Computed values

1. trigonal Al$_{2}$NP(11-20) surface [P3m1, no. 156], 5.2 Å film: r2SCAN ionization potential 5.59 eV